Compound; Symmetry; Method; Lattice constant a [Å]; Lattice constant c [Å]; Density [g/cm³]; Mean distance to the nearest neighbour [Å]; Mean distance from Zn to its 6 nearest neighbours [Å]
Mg3ZnO4; R-3m; DFT-PBE; 3.022; 29.55; 4.312; 2.127; 2.166